crystal	system	method	average distance between the defect N atom and 2 neighboring Al atoms [Å]
alpha-aluminum oxide	N–Zr defect pair (N_O–Zr_Al), C1-symmetric defect with net charge -1	HSE06 at r2SCAN's lattice	1.834